DFT results

a-SiO2 (4.1 OH/nm²), band of the O-H stretch of weakly hydrogen-bonded OH bonded to Si (one mode per cell) at the reacting site after the step O-H* + O-Ru(EtCp)* → (O)2Ru* + EtCpH (earlier: Ru(EtCp)(dmpd) binds at O-H and loses dmpd as Hdmpd; dmpd = 2,4-dimethylpentadienyl), 1.5 nm² supercell by r2SCAN+rVV10 (remark: not checked against measurements; one small patch, and a learned potential made the glass; the product may have lower forms) → out-of-plane IR intensity per cell 57 km/mol